Simulation summary

According to DFT-r2SCAN, Co4NiCu2 [R-3m, rhombohedral] (remark: doubtful: it includes the strain energy of another functional's geometry) has a formation energy of 0.04 eV per atom.

According to MGGAC, a (100) slab of Cs2PtF4Cl2 [I4/mmm, tetragonal] (10.4 Å film) has an electron affinity χ of 4.45 eV.

At the PBEsol+DMFT level, Zr3Co8Ni [Cm, monoclinic] shows a largest screened d-shell local moment in the paramagnetic phase of 0.521 μ_B and a max. instantaneous d moment of 1.527 μ_B.

According to r2SCAN+D3(BJ), a Sb_Se center (site 3 of 7) in Ta2W2SSe7 [P3m1, trigonal] (1 in 21) has a density of electronic states g(E) within roughly 0.4 eV on either side of the Fermi level of 0.483 states/eV per atom.

According to MACE-MPA-0 (machine-learned potential), Mg3La2Co2 [C2/m, monoclinic] has a Voigt–Reuss–Hill shear modulus of 12.57 GPa, a polycrystalline Young's modulus (Hill) of 34.52 GPa, a Voigt-Reuss-Hill Poisson ratio ν_VRH of 0.373, a longitudinal sound velocity v_l (polycrystalline) of 3.539 km/s, a transverse elastic wave velocity in the polycrystal of 1.595 km/s and a Debye temperature Θ_D from the average sound velocity of 189.7 K.

According to WC, a (010) slab of TiTaAl4 [Cmcm, orthorhombic] (6.1 Å film) (remark: doubtful: it includes the strain energy of another functional's geometry) has a γ_surf of 2.01 J/m^2.

According to DFT-PBEsol, PdInPb [Ima2] has a density of electronic states g(E) within roughly 0.4 eV on either side of the Fermi level of 0.385 states/eV per atom, a Voigt–Reuss–Hill shear modulus of 30.78 GPa, a polycrystalline Young's modulus (Hill) of 82.53 GPa, a largest normal-mode wavenumber at the simulation cell's Brillouin-zone center of 184.6 cm^-1, an enthalpy of mixing ΔH_mix from the I4/mcm end members PdIn2 and PdPb2 of 2.889 meV atom⁻¹ and a Voigt-Reuss-Hill Poisson ratio ν_VRH of 0.341.

At the DFT-PBEsol level, a (110) slab of Cu2HgSiSe2Te2 [Fmm2, orthorhombic] (8.9 Å film) shows a workfunction of 5.09 eV.

At the DFT-r2SCAN level, the (100) surface of In4GaAs2Sb3 [Imm2] (4.4 Å film) shows a mean nearest-neighbour distance of 2.632 Å, an extent of the slab's atomic coordinates along the surface normal of 3.147 Å and a shortest interatomic distance of 2.393 Å.

At the DFT-r2SCAN level, ordered CdSe0.625Te0.375 [P3m1, trigonal] shows a unit-cell edge length a of 4.451 Å and a lattice parameter c of 29.07 Å.

According to DFT-PBEsol, a (110) slab of Fe4Pt5 [I4/mmm, tetragonal] (11.4 Å film) has a workfunction of 4.99 eV.

According to DFT-r2SCAN, CaSn2S3 [I4/mmm, tetragonal] has a unit-cell edge length a of 4.086 Å and a lattice parameter c of 17.42 Å.